DFT results

Crystal & Symmetry & Method & Result \\
\hline
Cl$_2$F$_4$PtRb$_2$ & I4/mmm & r2SCAN & m$_e$* in the ab plane 2.6 mₑ; electron effective mass m$_e$* along the c direction 0.35 mₑ \\
SrScPt2Zn2 & P-3m1 & r2SCAN & ε$_2$^inter(0.5 eV) 42; ε$_2$^inter(0.75 eV) 24; ε$_2$^inter(1 eV) 16; ε$_2$^inter(1.25 eV) 16; ε$_2$^inter(1.5 eV) 16; ε$_2$^inter(2 eV) 14 \\
Sc$_6$Bi$_5$Sb & #12 & r²SCAN+rVV10 & ε′(633 nm) 9.0; imaginary dielectric function ε$_2$(633 nm) 18 \\
Cr$_4$ZnGaC$_2$ & #187 & r2SCAN & reflectance at a wavelength of 450 nm 41 %; reflectance at a wavelength of 550 nm 51 %; reflectance at a wavelength of 633 nm 55 %; reflectance at a wavelength of 650 nm 56 % \\
Li4Ni3Ti3Sn2O16 & P1 & r²SCAN+U & spontaneous magnetization 0.16 T \\
Ba$_2$InF$_8$ & #12 & r2SCAN & hole effective mass along a direction 13° from [10$\bar{1}$] 11 mₑ; hole eff. mass (29° from ab-plane normal) 13 mₑ; m$_h$* (∥ b) 19 mₑ \\
Sc$_2$AgZn & #225 & r2SCAN & ε′(633 nm) -0.11; imaginary dielectric function ε$_2$(633 nm) 11 \\
YAgAuZn & #216 & r2SCAN & reflectance at a wavelength of 450 nm 35 %; reflectance at a wavelength of 550 nm 65 %; reflectance at a wavelength of 633 nm 73 %; reflectance at a wavelength of 650 nm 74 % \\
MgNiPt$_2$ & #139 & r2SCAN & avg. Bader vol. (Mg) 4.8 Å^3; avg. Bader vol. (Ni) 11.6 Å^3; avg. Bader vol. (Pt) 20.3 Å^3 \\
Ca$_3$Rh$_7$B$_2$ & #166 & r2SCAN & small-sphere absorption in water over the 400–700 nm range 21 μm²/μm³; small-sphere absorption in water over the 700–1350 nm range 3.5 μm²/μm³ \\
SrCa$_2$Au$_4$ & #71 & r2SCAN & reflectance at a wavelength of 450 nm 48 %; reflectance at a wavelength of 550 nm 50 %; reflectance at a wavelength of 633 nm 52 %; reflectance at a wavelength of 650 nm 53 % \\
Mg$_3$TiPd$_{12}$ & #123 & r2SCAN & V/N 15.1 Å^3/atom \\